Calculations on neutral V_As (next to 1 Al and 3 In) in ordered In0.5Al0.5As (space group R3m) (32-atom cell) with DFT (PBEsol) yield a mean radial shift ⟨Δr⟩ of the defect's first neighbours (negative if inward) of -0.240 Å and a maximum host-atom displacement Δr_max of 0.331 Å.
With DFT (PBEsol), we obtain for the (0001) surface of Zn2Ti3O8 (space group R-3m) (9.4 Å film) a surface energy γ of 0.3 J/m^2.